Simulation summary

Ba4GeTeIBr in P2/m; r²SCAN; mean bond length at the I site for 6-fold coordination 3.748 Å; mean bond length at the Br site for 6-fold coordination 3.536 Å